Calculated properties

Gallium substituting for zirconium neighboring aluminum substituting for zirconium (Ga_Zr–Al_Zr) in m-ZrO₂ (charge -1, spin 1/2, about C1 symmetry, nucleus: Zr with 7 O at 2.05 to 2.28 Å, 3.44 Å from the atom with the most spin) was studied in DD-PBE0 on HSE06 geometries (remark: this charge is never the stable one; the isotropic part is numerically unsure by about 3 MHz; the isotropic part lacks core polarization), where its ⁹¹Zr isotropic hyperfine coupling constant equals 2.22 MHz.

Ga on Hf's site next to interstitial H in HfZrO4 (Pc) (polar orthorhombic phase, Hf and Zr in alternate (001) planes, charge -1, spin 1/2, about C1 symmetry, nucleus: Zr with 7 O at 2.03 to 2.28 Å, 3.28 Å from the atom with the most spin) was studied in PBEsol on HSE06 geometries (remark: this charge is never the stable one; the isotropic part is numerically unsure by about 3 MHz; the isotropic part lacks core polarization), where its ⁹¹Zr isotropic hyperfine coupling constant equals -4.00 MHz.

Within PBEsol on HSE06 geometries, Sc on Hf's site next to Zr on Hf's site in monoclinic HfO2 (P21/c) (charge 0, spin 1/2, about C1 symmetry, nucleus: Zr with 7 O at 2.02 to 2.28 Å, part of the defect, 3.77 Å from the atom with the most spin) (remark: the isotropic part is numerically unsure by about 3 MHz; the isotropic part lacks core polarization) is found to have a ⁹¹Zr isotropic hyperfine coupling constant of 1.24 MHz.